DFT results

Q: What does DFT (PBEsol) give for randomly distributed Si_Al substitutional defects in Al in Fm3̄m (defect-to-lattice-site ratio 2.9:100)?
A: The Fermi-level DOS per atom is 0.39 states/(eV atom).

Q: What does PBEsol on rescaled r2SCAN geometries give for a free-standing 0.85 nm diameter [010] nanowire of TiSi in Pnma (14 atoms per repeat, as Ti7Si7)?
A: The Fermi-level DOS per atom is 0.790 states/(eV atom).

Q: What does RPBE on rescaled r2SCAN geometries give for a freestanding 0.51-nm-thick (101̄0)-oriented thin film of tantalum nitride (TaN) in P6̄m2 (thickness: 4 atomic layers, surfaces: nonequivalent, top termination: Ta) (remark: a lower magnetic state may have been missed)?
A: The Fermi-level DOS per atom is 0.465 states/(eV atom).

Q: What does r2SCAN on PBEsol geometries give for randomly distributed N_C substitutional defects in titanium carbide (TiC) in Fm3̄m (12.0 defects per 100 lattice sites, i.e. 24% of the C sublattice)?
A: The Fermi-level DOS per atom is 0.20 states/(eV atom).

Q: What does PBEsol + non-self-consistent spin-orbit coupling on rescaled r2SCAN geometries give for a free-standing 0.6 nm diameter [110] nanowire of TaAs in I41md (8 atoms per repeat, as Ta4As4) (remark: partly reconstructed from the ideal cut)?
A: The Fermi-level DOS per atom is 0.363 states/(eV atom).

Task: estimate the LDA on PBEsol geometries result for randomly placed interstitial O atoms in Ru2Al3 in I4/mmm (12.0 per 100 lattice sites) (remark: a cell changed shape, which a film might not allow).
Answer: Fermi-level DOS per atom 0.31 states/(eV atom)

Task: estimate the r2SCAN meta-GGA result for a free-standing 1.46 nm thick (100) film of PtAl in P213 (12 atomic layers, both faces Al/Pt-terminated and cut 0.92 Å above the next Al/Pt layer).
Answer: Fermi-level DOS per atom 0.174 states/(eV atom)

Q: What does PBEsol on rescaled r2SCAN geometries give for a freestanding 0.57-nm-thick (110)-oriented thin film of Cu-Al compound CuAl₂ in I4/mcm (5 atomic planes, both surfaces truncated at the Al plane 1.35 Å above the next Al plane, ordered array of 4.9 F adatoms per nm² on the upper surface)?
A: The DOS at EF per conductor atom is 0.431 states/(eV atom).

Task: estimate the PBEsol on rescaled r2SCAN geometries result for a free-standing 1.07 nm thick (100) film of Cu in Fm-3m (6 atomic layers).
Answer: Fermi-level DOS per atom 0.310 states/(eV atom)

Task: estimate the RPBE on rescaled r2SCAN geometries result for a freestanding 1.07-nm-thick (111)-oriented thin film of Ni-Al compound NiAl in Pm3̄m (13-atomic-layer slab with two Al-terminated surfaces).
Answer: Fermi-level DOS per atom 0.332 states/(eV atom)

Task: estimate the DFT (PBEsol) result for H atoms randomly occupying interstitial sites in nickel silicide (NiSi₂) in Fm3̄m (defect-to-lattice-site ratio 2.9:100).
Answer: Fermi-level DOS per atom 0.23 states/(eV atom)

Task: estimate the LDA on PBEsol geometries result for Ir₂₀Si₈₀ in amorphous form (quenched from the melt) (remark: not fully relaxed; a learned potential made the glass).
Answer: DOS(EF) 0.26 states/(eV atom)

Q: What does r2SCAN meta-GGA give for a freestanding 1.23-nm-thick (111)-oriented thin film of cobalt silicide (CoSi₂) in Fm3̄m (12 atomic planes, both surfaces ending in Si 0.77 Å above the adjacent Co plane as cut, ordered N overlayer adsorbed on the upper surface at a coverage of 8.2 atoms nm⁻²) (remark: the adsorbed layer is unstable against desorbing as molecules)?
A: The DOS at EF per conductor atom is 0.461 states/(eV atom).

Q: What does DFT (PBEsol) give for amorphous PtSi (melt-quenched) (remark: a learned potential made the glass)?
A: The DOS(EF) is 0.30 states/(eV atom) and the energy above the Pnma crystal is 0.203 eV/atom.

Task: estimate the LDA on PBEsol geometries result for antisite mixing between the sublattices of Al-Zr compound Al₃Zr in I4/mmm (Strukturbericht D023, LRO S = 0.49 vs. 1 for complete order and 0 for random site occupancy) (remark: a cell changed shape, which a film might not allow).
Answer: Fermi-level DOS per atom 0.50 states/(eV atom) and energy per atom relative to the perfect crystal 0.250 eV per atom

Q: What does RPBE on rescaled r2SCAN geometries give for a freestanding 0.18-nm-thick (111)-oriented thin film of Mo in Im3̄m (2-layer slab)?
A: The Fermi-level density of states D(EF) after broadening (EF lying in the energy gap) is 0.000 states/(eV atom).